In experiments on SrTiO3 (Pm-3m), the electronic permittivity is 6.1 (from refractive index squared) and the refractive index is 2.38 (cubic perovskite, single crystal, n0). In experiments on SrTiO3 (phase not stated), the size of the birefringence is 0.0024 (single crystal, fully 18O-substituted, approximate low-temperature maximum, under 1.40 kV/cm along [110], rotating analyzer). Within GGA-PBE, cubic SrTiO3 (Pm-3m, no. 221) is found to have a lowest q = 0 optical phonon frequency ν_opt (minus sign if imaginary) of -131.2 1/cm, an average electronic part of the relative permittivity of 6.336, a direction-averaged n(0) of 2.517 and a refractive index difference ne − no of 0.000.
β-tin Si (I41/amd) (+2% biaxial strain in the (001) plane) was studied in PET-OMAD-S (machine-learned potential), where its lowest q = 0 optical phonon frequency ν_opt (minus sign if imaginary) equals 128.7 1/cm.